crystal & symmetry & system & method & remark & result \\
\hline
beta-Ti$_4$Bi$_2$O$_{11}$ & - & - & PET-OMAD-S (machine-learned potential) & without LO-TO splitting & maximum zone-center phonon frequency (no LO-TO splitting) 862 cm-1 \\
CsBe4P3 & P4/mmm & - & DFT (PBEsol) & doubtful & static dielectric constant ε$_0$ 15 \\
ordered Ti$_{0.5}$Zr$_{0.5}$GeAs & #99 & - & MACE-MPA-0 (machine-learned potential) & - & formation energy per atom -0.7 eV atom⁻¹ \\
Ga$_2$ZnSTe$_2$Se & #1 & ε$_{biax}$ = -1.6% in the (100) plane & PET-MAD-S 1.6 (machine-learned potential) & - & volume per atom 26 A^3/atom \\